Simulation summary

Formula & Space group & Case & Method & Distance between the Ge-Ge neighbours that the load stretches most (at 0% tensile strain) [Å] & Distance between the Ge-Ge neighbours that the load stretches most (at 1% tensile strain) [Å] & Distance between the Ge-Ge neighbours that the load stretches most (at 2.5% tensile strain) [Å] & Distance between the Ge-Ge neighbours that the load stretches most (at 5% tensile strain) [Å] & Distance between the Ge-Ge neighbours that the load stretches most (at 7.5% tensile strain) [Å] & Distance between the Ge-Ge neighbours that the load stretches most (at 10% tensile strain) [Å] \\
\hline
Ge & Fd-3m & ordered alloy with Sn on 1 of 8 Ge sites, neutral Ge7Sn cell of symmetry P-43m, in tension along [111], other stresses relaxed & DFT (r2SCAN) & 2.484 & 2.500 & 2.525 & 2.570 & 2.622 & 2.679 \\